Si-terminated MoSi2(10-11) slab (hexagonal bulk structure) with HCO adsorbed by rev-vdW-DF2 (remark: this method missed its lab check) → formation energy relative to CH4(g), H2O(g) and H2(g) 0.96 eV
adsorbed NH2NH on Ni(111) by optB88-vdW//rev-vdW-DF2 (remark: the same calculation in rev-vdW-DF2 missed its lab check) → formation energy (reference species: NH3(g), H2(g)) 0.62 eV
SiHF* on the Si-terminated RhSi(011) surface (MnP structure type, axes b < a < c) by r2SCAN+rVV10//rev-vdW-DF2 (remark: the same calculation in rev-vdW-DF2 missed its lab check) → formation energy relative to HF(g), SiH4(g) and H2(g) -2.33 eV
adsorbed CHCHCHCHCCHC on Rh(111) by rev-vdW-DF2 (remark: this method missed its lab check) → formation energy (reference species: CH4(g), H2(g)) 6.32 eV
AlH3F on the Al/Rh-terminated (110) surface of RhAl by RPBE//rev-vdW-DF2 (remark: the same calculation in rev-vdW-DF2 missed its lab check) → formation energy w.r.t. Al(s) + HF(g) + H2(g) -2.96 eV
adsorbed CHC on W(110) by RPBE//rev-vdW-DF2 (remark: the same calculation in rev-vdW-DF2 missed its lab check) → formation energy (reference species: CH4(g), H2(g)) 1.34 eV
Al(CH3)2 on the Al/Ni-terminated (110) surface of NiAl by rev-vdW-DF2 (remark: this method missed its lab check) → formation energy w.r.t. Al(s) + CH4(g) + H2(g) 0.21 eV
adsorbed Ir(C2H4)(CO)3 on Ir(111) by rev-vdW-DF2 (remark: this method missed its lab check; a ligand is bound by another atom than usual; some starts fell apart, so it may be short-lived) → E_form using solid Ir and CH4, H2O and H2 gases as references 4.68 eV
MoO2(CH3C(O)CC(CH3)O)(acac) adsorbed on Mo(110), acac: acetylacetonate by rev-vdW-DF2 (remark: this method missed its lab check; close to its periodic image, so may depend on the cell's size) → E_form using solid Mo and CH4, H2O and H2 gases as references 3.82 eV
Mo(NH3)Cl5 adsorbed on the Mo/N-terminated (001) surface of β-Mo2N by RPBE//rev-vdW-DF2 (remark: the same calculation in rev-vdW-DF2 missed its lab check; some starts fell apart, so it may be short-lived) → E_form using solid Mo and HCl, NH3 and H2 gases as references -4.22 eV
Ta(cyclo[CCHCHCHCH])Cp adsorbed on Si-terminated TaSi2(10-12) by optB88-vdW//rev-vdW-DF2 (remark: the same calculation in rev-vdW-DF2 missed its lab check) → formation energy w.r.t. Ta(s) + CH4(g) + H2(g) 9.34 eV
interstitial oxygen in amorphous indium gallium zinc oxide (In:Ga:Zn = 2:3:1), at a site where it rests at charge 0 as a peroxide ion, with O bonded to Ga at 1.93 Å, In at 2.18 Å, In at 2.41 Å, and O bonded to Ga at 2.04 Å, Ga at 2.25 Å, Fermi level at the conduction band minimum, against ½O2 by DD-PBE0 (remark: a learned potential made the glass; not checked against measurements, and a related check on crystals missed; a single hole may be bound too weakly; one site in one model) → charged-state formation energy (q = -1) -0.28 eV
surface species SiCl2OCH(CH2N(CH3)2)(CH3) on Si-terminated NiSi2(111) by RPBE//rev-vdW-DF2 (remark: the same calculation in rev-vdW-DF2 missed its lab check) → formation energy (against CH4(g), NH3(g), H2O(g), SiH4(g), HCl(g) and H2(g)) 3.77 eV
missing O atom near the interface of amorphous HfO2 with amorphous In3GaZn2O8, 3.4 Å into the amorphous HfO2 from interface 2, at a site bonded to 4 Hf, Fermi level at the VBM of amorphous In3GaZn2O8, against O2 molecules by HISS (remark: one site in one model; a lower structure may be missing; not checked against measurements) → ΔHf (q = +2) -2.34 eV
fluorine interstitial defect in a-In-Zn-O, In/Zn = 1/2, at a site where it rests at charge -1 as a fluoride ion, with F bonded to Zn at 1.98 Å, Zn at 2.10 Å, Zn at 2.24 Å, Fermi level at the conduction band minimum, against ½F2 by DFT-HSE06 (remark: a learned potential made the glass; not checked against measurements; one site in one model; includes a lasting rearrangement of the glass) → charged-state formation energy (q = -1) -2.55 eV
water interstitial (H2O or 2 OH) in amorphous In-Ga-Zn oxide of atomic ratio In:Ga:Zn = 3:2:1, at a site beside a void where it rests at charge 0 as two hydroxyls, with O bonded to Ga at 1.98 Å, In at 2.23 Å, In at 2.44 Å, and O bonded to Ga at 1.97 Å, In at 2.18 Å, Fermi level at the conduction band minimum, against water vapour by DD-PBE0 (remark: a learned potential made the glass; not checked against measurements, and a related check on crystals missed; without dispersion; one site in one model) → charged-state formation energy (q = 0) -1.06 eV
one ruthenium atom adsorbed on the (0001) surface of ruthenium already carrying 5.9 phosphorus atoms per square nanometer, 1.02 nm² cell by optB88-vdW//rev-vdW-DF2 (remark: the same calculation in rev-vdW-DF2 missed its lab check on clean surfaces; the surface itself rearranges) → ΔEf (reference: Ru(s)) 0.41 eV, adsorption energy penalty vs. the clean surface (positive = weaker binding) -0.85 eV
substitutional Cl at the O site in amorphous Ga2O3, at an O site originally bonded to Ga at 1.79 Å, Ga at 1.86 Å, Ga at 1.98 Å, Fermi level at the conduction band minimum, against ½Cl2 and ½O2 by HISS (remark: a learned potential made the glass; not checked against measurements; one site in one model; the ion has left its site, so it's more like an interstitial near a neutral vacancy; includes a lasting rearrangement of the glass) → charged-state formation energy (q = -1) 2.57 eV
Sc(cyclo[CCHCHCHCH]) adsorbed on Al/Sc-terminated Al3Sc(111) precovered with 10.3 N per nm², 1.16 nm² cell by optB88-vdW//rev-vdW-DF2 (remark: the same calculation in rev-vdW-DF2 missed its lab check on clean surfaces; the surface itself rearranges; the layer rearranges into a higher form than its reference, and a lower one may exist; may include a further rebuilding of the surface) → formation energy w.r.t. Sc(s) + CH4(g) + H2(g) 2.40 eV, adsorption energy penalty vs. the clean surface (positive = weaker binding) -1.70 eV
CHNH on (131)-oriented C54 TiSi2 with a mixed Si/Ti terminating layer (crystal axes chosen so that a < b < c) by rev-vdW-DF2 (remark: this method missed its lab check) → formation energy relative to CH4(g), NH3(g) and H2(g) 0.53 eV
Hf(HCl)NCl3 on the Hf/N-terminated (100) surface of HfN by RPBE//rev-vdW-DF2 (remark: the same calculation in rev-vdW-DF2 missed its lab check; the program warned about an electronic state) → E_form using solid Hf and HCl, NH3 and H2 gases as references -6.89 eV
N2_i molecule in a-In-Ga-Zn-O at an In:Ga:Zn atomic ratio of 2:1:2, mean over sites beside voids, Fermi level at the conduction band minimum, against N2 gas by DFT-r2SCAN (remark: a learned potential made the glass; not checked against measurements; without dispersion) → charged-state formation energy (q = 0) 0.89 eV
SiH2N(CH3)2 adsorbed on Ni/Si-terminated NiSi(111) by optB88-vdW//rev-vdW-DF2 (remark: the same calculation in rev-vdW-DF2 missed its lab check) → formation energy w.r.t. CH4(g) + NH3(g) + SiH4(g) + H2(g) -0.12 eV
fluorine interstitial defect in a-Ga-Zn-O, Ga/Zn = 5/1, at a site where it rests at charge -1 as a fluoride ion, with F bonded to Ga at 1.87 Å, Fermi level at the conduction band minimum, against ½F2 by HISS (remark: a learned potential made the glass; not checked against measurements; one site in one model) → charged-state formation energy (q = -1) -4.30 eV